Within r2SCAN meta-GGA, neutral boron in an interstitial position in Ta4Co3 (P6/mmm) (28-atom cell, Co-rich growth conditions) is found to have an energy of formation of 0.28 eV.